Computed values

We ran r2SCAN+U on monoclinic BaCo<sub>3</sub>O<sub>6</sub> [No. 12] and found that its shear modulus is 56.4 GPa, its Young's modulus is 146 GPa, its Poisson ratio is 0.30, its density is 5.35 g/cm³, its hydrostatic bulk modulus is 116 GPa and its universal anisotropy index is 2.9.